InSb-IV [Cmcm], (110) surface, 13.0 Å film / r2SCAN+rVV10 / computed band gap Eg 0.00 eV [observed: bulk InSb (ZnS type, F-43m): band gap = 0.17 eV (298 K)]
Ga [Cmcm], (110) surface, 15.7 Å film / LDA / electron work function 4.24 eV [observed: Ga (α-Ga, Cmce): work function = 4.35 eV]
monoclinic Sc6PAs5 (010) [C2/m], d_slab = 11.4 Å / HISS / electron work function 4.34 eV
orthorhombic La2TaN3O (100) [Immm], d_slab = 9.9 Å / r2SCAN+rVV10 / E_surf 1.62 J m⁻²